First-principles data

[mTASK] NbSn3S8 (P2/m), sheet, 1 layer (remark: doubtful: the cells may differ in a second way, such as a distortion that only some of them made, so their differences needn't come from the stated change): density of states N(E) averaged over approximately EF ± 0.2 eV = 0.156 states/eV per atom
[DFT (r2SCAN)] VNiGe (010) surface (P2₁/m), film thickness 8.1 Å: density of states N(E) averaged over approximately EF ± 0.2 eV = 0.837 states/eV per atom
[HISS] ScPdP (101̄0) surface (P6̄2m), film thickness 5.7 Å: density of states N(E) averaged over approximately EF ± 0.2 eV = 0.305 states/eV per atom
[rMS-RPBEl] V₂Ir₃Al (110) surface (P4/mmm), film thickness 5.9 Å: density of states N(E) averaged over approximately EF ± 0.2 eV = 0.970 states/eV per atom
[DFT (r2SCAN)] ScPd₂In₇ (I4/mmm): density of states N(E) averaged over approximately EF ± 0.2 eV = 0.297 states/eV per atom
[DFT (r2SCAN)] Rh₅Al (100) surface (Cmmm), film thickness 11.3 Å: density of states N(E) averaged over approximately EF ± 0.2 eV = 1.248 states/eV per atom
[hybrid DFT (HSE06)] MgAgCu2 (I-4m2), (100) surface, 5.8 Å film: density of states N(E) averaged over approximately EF ± 0.2 eV = 0.287 states/eV per atom
[hybrid DFT (HSE06)] CaAuBi₂ (100) surface (I4/mmm), film thickness 7.0 Å (remark: doubtful): density of states N(E) averaged over approximately EF ± 0.2 eV = 0.383 states/eV per atom
[v2-sregTM] ZrCoPt₂ (100) surface (I4/mmm), film thickness 7.8 Å: density of states N(E) averaged over approximately EF ± 0.2 eV = 0.781 states/eV per atom, spin polarization near the Fermi level = -30.22 %, maximum spin magnetic moment on a single atom = 1.963 Bohr magnetons
[DFT (r2SCAN)] BaSrGe3 (Cmcm): density of states N(E) averaged over approximately EF ± 0.2 eV = 0.502 states/eV per atom
[DFT (r2SCAN)] TiCoGa₂ (001) surface (Cmcm), film thickness 6.2 Å: density of states N(E) averaged over approximately EF ± 0.2 eV = 0.662 states/eV per atom
[hybrid DFT (HSE06)] SrYPt2P2 (P-3m1), (11-20) surface, 6.1 Å film: density of states N(E) averaged over approximately EF ± 0.2 eV = 0.521 states/eV per atom
[hybrid DFT (HSE06)] neptunium (100) surface (P4/nmm), film thickness 11.4 Å: density of states N(E) averaged over approximately EF ± 0.2 eV = 1.132 states/eV per atom
[vdW-DF3-opt2] Pd₂Au₆Al, (100) slab, ≈14-Å-thick layer with the outermost Au substituted by Ag, indices in the ordered crystal's lattice basis: density of states N(E) averaged over approximately EF ± 0.2 eV = 0.329 states/eV per atom
[DFT (r2SCAN)] Mg4ZnSn3 (P4/mmm): density of states N(E) averaged over approximately EF ± 0.2 eV = 0.385 states/eV per atom
[r2SCAN+SOC] SrPtZn (Pnma), (010) surface, 8.9 Å film (remark: doubtful): density of states N(E) averaged over approximately EF ± 0.2 eV = 0.386 states/eV per atom
[DFT (r2SCAN)] Fe6CoPt2Ni (P4mm), (110) surface, 7.7 Å film: density of states N(E) averaged over approximately EF ± 0.2 eV = 0.623 states/eV per atom, spin polarization near the Fermi level = -56.53 %, maximum spin magnetic moment on a single atom = 3.420 Bohr magnetons
[DFT (LDA)] BaSn₂Ge₂ (I4/mmm): density of states N(E) averaged over approximately EF ± 0.2 eV = 0.396 states/eV per atom
[DFT (PBEsol)] MnNi₃ (0001) surface (R3̄m), film thickness 16.2 Å: density of states N(E) averaged over approximately EF ± 0.2 eV = 1.316 states/eV per atom, spin polarization near the Fermi level = -4.46 %, maximum spin magnetic moment on a single atom = 3.403 Bohr magnetons
[hybrid DFT (HSE06)] CoNi₃Cu₂, (0001) slab, thickness ≈ 12 Å, Pd substituted for the outermost Ni (remark: doubtful: the run may have ended in a false, metastable or unconverged electronic or spin state): density of states N(E) averaged over approximately EF ± 0.2 eV = 0.260 states/eV per atom, spin polarization near the Fermi level = -20.82 %, maximum spin magnetic moment on a single atom = 2.405 Bohr magnetons
[mBEEF] RuIr5 (P4/mmm): density of states N(E) averaged over approximately EF ± 0.2 eV = 0.888 states/eV per atom
[DFT (r2SCAN)] V₃GaC (110) surface (Cmcm), film thickness 8.5 Å: density of states N(E) averaged over approximately EF ± 0.2 eV = 0.731 states/eV per atom
[AM05] Ni3AuInBi (P3m1), (11-20) surface, 4.4 Å film: density of states N(E) averaged over approximately EF ± 0.2 eV = 0.920 states/eV per atom
[DFT (r2SCAN)] ZrTaC₂ (P4/nmm): density of states N(E) averaged over approximately EF ± 0.2 eV = 0.226 states/eV per atom
[DFT (PBEsol)] Mo₂VO₆ (001) surface (P4₂/mnm), film thickness 4.2 Å: density of states N(E) averaged over approximately EF ± 0.2 eV = 0.438 states/eV per atom, spin polarization near the Fermi level = -23.34 %, maximum spin magnetic moment on a single atom = 0.391 Bohr magnetons
[DFT (LDA)] BaRuZnP, (100) film, about 8 Å thick (on the ordered crystal's own axes): density of states N(E) averaged over approximately EF ± 0.2 eV = 0.554 states/eV per atom
[DFT (r2SCAN)] La₃Cu₂Sn₂ (100) surface (Immm), film thickness 8.8 Å: density of states N(E) averaged over approximately EF ± 0.2 eV = 0.706 states/eV per atom, spin polarization near the Fermi level = 34.88 %, maximum spin magnetic moment on a single atom = 0.210 Bohr magnetons
[DFT (PBEsol)] Pd₂Cu₇ (112̄0) surface (P3̄1m), film thickness 4.5 Å (remark: doubtful): density of states N(E) averaged over approximately EF ± 0.2 eV = 0.309 states/eV per atom
[LDA+SOC] Ni₅Si (010) surface (Cmmm), film thickness 5.1 Å: density of states N(E) averaged over approximately EF ± 0.2 eV = 1.229 states/eV per atom, maximum spin magnetic moment on a single atom = 0.306 Bohr magnetons, largest orbital moment magnitude on any atom = 0.022 Bohr magnetons
[hybrid DFT (HSE06)] HfCuGe2 (P4/nmm), (100) surface, 9.4 Å film: density of states N(E) averaged over approximately EF ± 0.2 eV = 0.365 states/eV per atom
[HSEsol] CrB-type manganese monoboride: density of states N(E) averaged over approximately EF ± 0.2 eV = 0.257 states/eV per atom, spin polarization near the Fermi level = -9.94 %, maximum spin magnetic moment on a single atom = 2.838 Bohr magnetons
[hybrid DFT (HSE06)] MgRh₂Ni (100) surface (I4̄m2), film thickness 5.6 Å (remark: doubtful): density of states N(E) averaged over approximately EF ± 0.2 eV = 0.696 states/eV per atom